{"compound": "trigonal Ge2Si", "space_group": "P3m1, trigonal", "system": "+2% uniaxial strain along [11-20]", "method": "Tersoff (force field)", "energy difference ΔE with respect to the unstrained lattice [meV atom⁻¹]": 3.875, "uniaxial stress σ (positive in tension) [GPa]": 2.859}
{"compound": "NbPS", "space_group": "Immm", "system": "+1.5% uniaxial strain along [100]", "method": "MACE-MPA-0 (machine-learned potential)", "energy difference ΔE with respect to the unstrained lattice [meV atom⁻¹]": 1.469, "uniaxial stress σ (positive in tension) [GPa]": 1.923}
{"compound": "tetragonal GaInSc3N5", "space_group": "I4mm, tetragonal", "system": "+0.5% uniaxial strain along [001]", "method": "SevenNet-0 (machine-learned potential)", "energy difference ΔE with respect to the unstrained lattice [meV atom⁻¹]": 0.233, "uniaxial stress σ (positive in tension) [GPa]": 1.313}
{"compound": "alpha-quartz SiO2", "space_group": "P3221", "system": "+1% biaxial strain in the (0001) plane", "method": "non-SCC DFTB (tight binding)", "energy difference ΔE with respect to the unstrained lattice [meV atom⁻¹]": 0.586, "direction-averaged in-plane stress σ_ip (positive for tension) [GPa]": 0.739}
{"compound": "orthorhombic SnCs2Br3I3", "space_group": "Fmm2, orthorhombic", "system": "-2.4% biaxial strain in the (100) plane", "method": "PBE", "energy difference ΔE with respect to the unstrained lattice [meV atom⁻¹]": 1.834, "direction-averaged in-plane stress σ_ip (positive for tension) [GPa]": -0.293}
{"compound": "monoclinic W2GaCuO8", "space_group": "P2, monoclinic", "system": "-3% biaxial strain in the (001) plane", "method": "MACE-MPA-0 (machine-learned potential)", "energy difference ΔE with respect to the unstrained lattice [meV atom⁻¹]": 14.10, "direction-averaged in-plane stress σ_ip (positive for tension) [GPa]": -6.801}
{"compound": "Al4Sb3P", "space_group": "P-43m", "system": "-3% biaxial strain in the (001) plane", "method": "PBEsol", "energy difference ΔE with respect to the unstrained lattice [meV atom⁻¹]": 14.51, "direction-averaged in-plane stress σ_ip (positive for tension) [GPa]": -2.956}
{"compound": "cubic ZrBaO3", "system": "-1% biaxial strain in the (111) plane", "method": "PBE", "energy difference ΔE with respect to the unstrained lattice [meV atom⁻¹]": 2.946, "direction-averaged in-plane stress σ_ip (positive for tension) [GPa]": -3.009}